Calculated properties

Rh(111) surface carrying 8.0 adsorbed oxygen atoms per nm², with no termination before adsorption, A = 0.75 nm² per surface cell by r2SCAN+rVV10 (remark: from a provisional projection; r2SCAN+rVV10's magnetism here may be an artefact) => mean ICOHP of the intact back bonds to Rh before the modification (surface Rh bonded to 1 O of the added atoms) -1.27 eV, mean ICOHP of the intact back bonds to Rh after the modification (surface Rh bonded to 1 O of the added atoms) -1.14 eV